Calculated properties

Calculations on BaAu2 intermetallic (P6/mmm, hexagonal) (on the lattice of BaCu2) with DFT (PBEsol) yield an average nearest-neighbor distance ⟨d_NN⟩ of 2.760 angstrom and an Au-site bond length averaged over the 3 nearest neighbours of 2.484 angstrom.

With HSE06 hybrid DFT, we obtain for Sn2Te3 (tin telluride) (R-3m, rhombohedral) (remark: doubtful: it includes the strain energy of another functional's geometry) an enthalpy of formation of -0.2 eV/atom.